When atomic N adsorbed on α-cristobalite SiO2(101) with 4.9 Cl per nm² (coverage 0.61 per nm², reacted: NCl (with Cl from the surface, on Si)) is calculated with ωB97M-V//r2SCAN+rVV10 (remark: not checked against measurements; other products may be lower), the E$_{ads}$ for reactive adsorption from the gas phase (negative if exothermic) is -1.34 eV. When F$_{2}$/GaAs(110), clean surface (coverage 0.74 per nm², reacted: split into F (on As) and F (on Ga), 1 F-F bond opened) is calculated with RPBE-D3//r2SCAN+rVV10 (remark: the same calculation in r2SCAN+rVV10 missed its lab check), the E$_{ads}$ for reactive adsorption from the gas phase (negative if exothermic) is -5.76 eV. We ran RPBE-D3//r2SCAN+rVV10 on Ti(NMe2)4 adsorbed on bare rutile SnO2(110) (coverage 0.78 per nm², reacted: split into TiC6H18N3 (on O and Sn) and C2H6N (on O), 1 Ti-N and 1 C-H bonds opened and 1 N-H bond formed) (remark: not checked against measurements; electrons probably enter the slab's conduction band, so it's sensitive to the cell and method; depends on the slab's thickness; other products may be lower) and found that its E$_{ads}$ for reactive adsorption from the gas phase (negative if exothermic) is -3.24 eV. When OH adsorbed on AlN(10-10), with one OH on each top Al and one H on each top N (coverage 1.08 per nm², reacted: OH2 (with H from the surface, unbound)) is calculated with HSE06-D3//r2SCAN+rVV10 (remark: not checked against measurements; the surface is metastable, as it has a lower form; other products may be lower), the E$_{ads}$ for reactive adsorption from the gas phase (negative if exothermic) is -0.87 eV.